Simulation summary

| Crystal | Space group | Functional | Result |
|---|---|---|---|
| HgNaK$_{2}$F$_{6}$ | P2$_{1}$/c | r²SCAN | m$_{e}$* (16° from [001]) 6.6 m_0; electron effective mass m$_{e}$* along the b direction 11 m_0; effective electron mass at 16° to the a* axis 12 m_0 |
| NiZnOS | P6$_{3}$mc | r²SCAN | m$_{e}$* in the ab plane 2.1 m_0; electron effective mass along c 4.2 m_0 |
| BeSe$_{2}$O$_{5}$ | P$\bar{1}$ | r²SCAN+rVV10 | electron effective mass m$_{e}$* at 19° to [11$\bar{1}$] 0.54 m_0; electron effective mass m$_{e}$* at 17° to [011] 2.1 m_0; electron effective mass m$_{e}$* at 16° to [101] 6.0 m_0 |
| alpha-RbN$_{3}$ | - | r²SCAN | m$_{e}$* in the ab plane 0.87 m_0; electron effective mass along c 3.3 m_0 |
| PbPt(PO4)2 | C2/m | r²SCAN | electron effective mass m$_{e}$* along the b direction 0.72 m_0; electron effective mass m$_{e}$* at 3° to [10$\bar{1}$] 0.87 m_0; m$_{e}$* along [101] 7.3 m_0 |
| VCd$_{2}$Tl$_{3}$F$_{9}$ | P$\bar{3}$m1 | r²SCAN+U | m$_{e}$* in the ab plane 0.55 m_0; electron effective mass along c 0.52 m_0 |
| Cr2AmF12 | P-1 | r²SCAN+U+rVV10 | effective mass of electrons at an angle of 9° to the crystallographic a axis 48 m_0 |
| NpYb$_{2}$O$_{6}$ | P4$_{2}$/mnm | r²SCAN | electron effective mass along c 49 m_0 |